First-principles data

When Lu on Hf's site next to Ti on Hf's site in monoclinic HfO2 (P21/c) (charge +2, spin 3/2, about C1 symmetry, nucleus: O with 3 Hf at 2.03 to 2.19 Å, 4.03 Å from the atom with the most spin) is calculated with HSE06, the isotropic ¹⁷O hyperfine coupling a is -5.15 MHz, the axial ¹⁷O hyperfine coupling b (A∥ = a + 2b) is -4.49 MHz, the quadrupole coupling eQVzz/h of ¹⁷O is -1.54 MHz, the field-gradient asymmetry η is 0.46, the net spin on the atom (in its Voronoi cell) is 0.086 electrons and the net s spin on the atom (in its PAW sphere) is 0.003 electrons.